Simulation summary

formula; space group; case; experiment; theory; remark; result
V-Ru compound V₈Ru; I4/mmm, #139; (110) surface, 18.8 Å film; -; WC; -; density of states within about 0.2 eV of the Fermi level 1.264 states/eV per atom
BaCuSi; P-6m2; Mn substituting for Cu, 1 in 12; -; DFT (PBEsol); -; "density of states within about 0.4 eV of the Fermi level 0.713 states/eV per atom; spin polarisation near the Fermi level 3.69 %; net spin moment of the cell 3.8 μB; largest spin moment on one atom 3.309 μB"
As₂Se₃; P3̄m1, #164; -; As2Se3 (phase not stated): electron mass 0.36 m_e; DFT (LDA); doubtful: the gap is so narrow that the bands may be inverted; mean electron mass 0.10 electron masses
4H-SiC; P6₃mc, #186; rhodium on the silicon site (site 2 of 2), 1 in 16; -; DFT (r2SCAN); -; "lattice constant a 3.095 Å; lattice constant c 10.12 Å; mean distance from the doped site to its 4 nearest neighbours 2.005 Å; change in volume per atom 1.603 %"
V-Mn-Ru-Co compound VMnRuCo; F4̄3m, #216; (110) surface, 4.1 Å film; -; DFT (LDA); doubtful; "density of states within about 0.2 eV of the Fermi level 1.346 states/eV per atom; spin polarisation near the Fermi level -7.35 %; largest spin moment on one atom 3.748 μB"
indium gallium aluminum phosphide In₃GaAl₂P₆; Cm, #8; neutral phosphorus monovacancy (site 5 of 6), 36-atom cell, from the pure elements; -; r²SCAN+D3(BJ)-ATM; -; defect formation energy 3.1 eV
Nb-Pt-Ga compound Nb₆PtGa; I4/mmm, #139; (100) surface, 7.1 Å film; -; hybrid DFT (HSE06); -; calculated band gap 0.0 eV
In4P3As; Pmm2; neutral In vacancy (next to 4 P), 32-atom cell, from the pure elements; -; BEEF-vdW; doubtful: it includes the strain energy of another functional's geometry; defect formation energy 3.9 eV